According to r2SCAN+D4, As substituting for Te in CuAlSTe (Cc) (1 in 10) (remark: doubtful: the moment doesn't fit the electron count, so bands are partly filled on this k-mesh) has a total spin magnetic moment of the cell of 0.889 Bohr magnetons and a highest spin moment of any atom of 0.136 Bohr magnetons. At the LDA level, the neutral V_Mo defect (next to 8 Mo) in tetragonal TaMo2 (No. 123) (simulation box of 24 atoms) shows a mean density of states in a window of roughly ±0.4 eV centred on E_F of 0.757 states/eV per atom. According to HSE06, hexagonal PdS (No. 194) has a computed E_gap of 0.0 eV. Measurements on PdS (P42/m) find a band gap of 1.6 eV (approximate, n-type). According to PBEsol, a neutral He interstitial in Sc5Al3 (P4/mmm) (32-atom cell) has a mean density of states in a window of roughly ±0.4 eV centred on E_F of 0.877 states/eV per atom. According to PBEsol, the (110) surface plane of monoclinic Co2Hf3Si4 (No. 12) (14.2 Å thick) has a WF of 3.9 eV. According to PET-OMat-S (machine-learned potential), the (110) surface plane of tetragonal Ir2CoPt (No. 99) (3.8 Å thick) has an E_surf of 2.5 J/m2. According to SevenNet-l3i5 (machine-learned potential), Pt4CoZn3 (Fmmm) has a cell volume per atom of 14 Å3/atom. According to r2SCAN, hexagonal Ti4ZnInO2 (No. 187) has a lattice constant a of 3.016 Å and a lattice constant c of 13.78 Å. According to r2SCAN, tetragonal CaNiCN (No. 129) has a lattice constant a of 3.443 Å and a lattice constant c of 7.421 Å. At the r2SCAN level, the (110) surface plane of tetragonal TiNb (No. 123) (14.5 Å thick) shows a mean nearest-neighbour (NN) spacing of 2.779 Å, a vertical distance between the film's topmost and bottommost nuclei of 12.26 Å and a smallest interatomic separation of 2.724 Å. At the LDA level, the (0001) surface of ScIr2Ga4 (R-3m) (6.9 Å film) shows a mean density of states in a window of roughly ±0.2 eV centred on E_F of 0.613 states/eV per atom. According to TASK, orthorhombic Li3NbO4 (No. 31) (remark: doubtful) has a harmonic average of the effective mass of holes over crystal directions of 3.669 m_e. According to PET-OMAD-S (machine-learned potential), the neutral B_i defect in tetragonal Pd2CuIn (No. 123) (32-atom supercell, referenced to the pure elements) has a formation enthalpy of 0.3 eV. At the r2SCAN level, Mg substituting for Zn (site 3 of 3) in SrCa2Zn9 (C2/m) (1 in 27) shows a lattice constant a of 9.638 Å, a unit-cell edge length b of 5.527 Å, a lattice constant c of 9.192 Å, an avg. dopant–NN distance (7 neighbors) of 2.793 Å and a change in average atomic volume of 1.409 %. At the optPBE-vdW level, tetragonal Pd3PtNi4Ge2Ti2 (No. 107) (remark: doubtful: it includes the strain energy of another functional's geometry) shows a mixing energy relative to Pd2Ni2GeTi and Pt2Ni2GeTi in the P4mm structure of -20.59 meV/atom. At the MS2 level, orthorhombic ScPdCu2Ni2 (No. 44) shows a mean density of states in a window of roughly ±0.4 eV centred on E_F of 0.739 states/eV per atom. At the LDA level, the Cu_Si defect in Cr3Si-type Mo3Si (site fraction 1/8) shows a mean density of states in a window of roughly ±0.4 eV centred on E_F of 0.481 states/eV per atom. According to PBEsol, the (0001) surface plane of hexagonal MgPd3Au3 (No. 176) (9.3 Å thick) has an E_surf of 1.2 J/m2. At the TASK level, monoclinic ordered Zr0.625Ti0.375Se (No. 8) shows a mean density of states in a window of roughly ±0.4 eV centred on E_F of 0.380 states/eV per atom. According to HSE06, the (100) surface plane of triclinic ordered In0.5Al0.5Se (No. 2) (14.8 Å thick) has a computed E_gap of 1.4 eV. According to PET-OMat-S (machine-learned potential), the (010) surface plane of monoclinic Zr2Pt2Ga (No. 15) (11.2 Å thick) has an E_surf of 1.5 J/m2. At the GAM level, C substituting for Se (site 2 of 3) in Cu2CdSiSe4 (Pmn21) (1 in 16) (remark: doubtful) shows a total spin magnetic moment of the cell of 0.029 Bohr magnetons. According to PBEsol+DMFT, tetragonal BaTiN2 (No. 129) has a largest persistent d-electron local moment in the paramagnet of 0.047 Bohr magnetons and a maximum equal-time d-shell moment of 1.382 Bohr magnetons. At the r2SCAN+SOC level, the (110) surface plane of tetragonal Sc5RuPd4 (No. 123) (9.1 Å thick) (remark: doubtful) shows a mean density of states in a window of roughly ±0.2 eV centred on E_F of 0.565 states/eV per atom. According to r2SCAN, the (110) surface plane of tetragonal FeCo2Al3 (No. 123) (4.0 Å thick) has a mean density of states in a window of roughly ±0.2 eV centred on E_F of 0.556 states/eV per atom, a near-E_F spin polarization of -26.29 % and a highest spin moment of any atom of 2.677 Bohr magnetons. At the PBEsol level, the Sn_Sb defect in tetragonal Ba2Au4Ga3Sb (No. 115) (site fraction 1/4) shows a substitutional energy of -0.1 eV. According to HSE06, the (001) surface of Ni4Al (Imma) (11.9 Å film) (remark: doubtful: the cells may be in different spin or electronic states, so their differences needn't come from the stated change) has a mean density of states in a window of roughly ±0.2 eV centred on E_F of 0.282 states/eV per atom, a near-E_F spin polarization of 20.98 % and a highest spin moment of any atom of 0.802 Bohr magnetons. According to PET-MAD-S 1.6 (machine-learned potential), the (110) surface plane of tetragonal FrInO2 (No. 122) (6.7 Å thick) has an E_surf of 0.8 J/m2. At the HSE06 level, the Si_C defect in trigonal K2NaAg3C6N6 (No. 162) (site fraction 1/12) shows a computed largest gap near E_F of 3.346 eV and a computed gap between the highest occupied and lowest unoccupied levels of 3.346 eV. At the r2SCAN level, tetragonal La6Sn3N2 (No. 139) shows a cell volume per atom of 30 Å3/atom. According to HSE06, a 2D sheet of orthorhombic PbO (No. 62) (1 monolayer) has a computed E_gap of 3.4 eV. When bulk PbO (phase not stated) is measured, the band gap is 1.9 eV (298 K). According to PBEsol+DMFT, the neutral V_P defect in tetragonal TaNi4P2 (No. 136) (simulation box of 28 atoms) has a largest persistent d-electron local moment in the paramagnet of 0.118 Bohr magnetons and a maximum equal-time d-shell moment of 1.024 Bohr magnetons.